Computed values

r2SCAN+D3(BJ) predicts that a neutral vacant Cl site (Va_{Cl}) (site 1 of 3) in Cs₂AgCl₃ (space group Pnma) (supercell size: 48 atoms) has a total magnetization of the cell of 1 μ_B and a maximum local spin moment of 0.230 μ_B.
DFT-PBEsol gives Ca₄FePtO₈ (space group Cmmm) an atomic volume of 12.2 Å3/atom.
r2SCAN+rVV10 gives substitutional Pb on the Al site (Pb_{Al}) in cubic aluminum antimonide (1 of 27 replaced) a substitutional energy of 1.41 eV.
hybrid DFT (HSE06) predicts that a neutral vacant Cu site (Va_{Cu}) in a sheet of Cu₂SnCl₆ (supercell size: 36 atoms) (remark: doubtful) has an electron affinity (EA) of 6.45 eV.